Simulation summary

o-phase Hf0.5Zr0.5O2 with W(001) top and bottom electrodes, W atom (bonded to 1 H at 1.81 Å and 8 W at 2.64 to 3.33 Å; bonded to the added H; in the electrode's outer plane that the polarization points away from) at interstitial H (1.5 Å into the orthorhombic Hf0.5Zr0.5O2 from the electrode's outer plane that the polarization points away from) in a stack / r2SCAN ΔSCF (remark: atoms' shifts narrowly missed their lab check; one small model of the interface) / W 4f core-level shift relative to the same atom in the defect-free structure: 0.02 eV
monoclinic HfO2(010) between W(110) electrodes with 5.6 more O per nm², W atom (bonded to 2 O at 1.96 to 2.19 Å and 8 W at 2.71 to 3.31 Å; bonded to the added O; in the electrode's outer plane) at interstitial O (1.3 Å outside the electrode's outer plane) in a stack / LAK ΔSCF on r2SCAN geometries (remark: atoms' shifts narrowly missed their lab check; one small model of the interface) / W 4f core-level shift relative to the same atom in the defect-free structure: 0.38 eV
a-HfO2-coated WS2 monolayer, W atom (bonded to 5 S at 2.37 to 2.40 Å; 2.4 Å from the defect's centre; 3.0 Å into the monolayer WS2 from the other interface) at an S vacancy (charge 0; 1.5 Å into the monolayer WS2 from the interface) in a stack / r2SCAN ΔSCF on HSE06+D3(BJ) geometries (remark: atoms' shifts narrowly missed their lab check; one small model of the interface) / W 4f binding-energy shift relative to the defect-free monolayer WS2 mean line: -0.08 eV
a-HfO2-coated WSe2 monolayer, W atom (bonded to 1 H at 2.05 Å and 5 Se at 2.50 to 2.53 Å; bonded to the added H; 3.1 Å into the monolayer WSe2 from the other interface) at a Se vacancy with added 2 H (charge +2; 1.3 Å into the monolayer WSe2 from the interface) in a stack / r2SCAN ΔSCF on HSE06+D3(BJ) geometries (remark: atoms' shifts narrowly missed their lab check; one small model of the interface) / W 4f core-level shift relative to the same atom in the defect-free structure: 0.60 eV
W(110)/amorphous Al2O3/W(110) with an excess of 6.2 O atoms nm⁻², W atom (bonded to 1 O at 2.03 Å, 8 W at 2.58 to 3.26 Å and 1 Al at 3.22 Å; 2.1 Å from the defect's centre; in the electrode's outer plane) at an O vacancy (1.4 Å outside the electrode's outer plane) in a stack / r2SCAN ΔSCF (remark: atoms' shifts narrowly missed their lab check; one small model of the interface; the stack has a lower, rebuilt form) / W 4f core-level shift relative to the same atom in the defect-free structure: -0.34 eV
monoclinic hafnium oxide [P21/c, no. 14], W_Hf-Al_Hf, charge +1, atom: W with 7 O at 1.88 to 2.28 Å, part of the defect / r2SCAN ΔSCF (remark: such values missed their lab check, which had only other elements) / W 4f core-level shift with respect to W_Hf in the +2 charge state: -0.44 eV / initial-state component of the W 4f XPS chemical shift, referenced to tungsten substituting for hafnium in the +2 charge state: -0.48 eV / final-state contribution to the W 4f core-level shift relative to W on the Hf site in charge state +2: 0.04 eV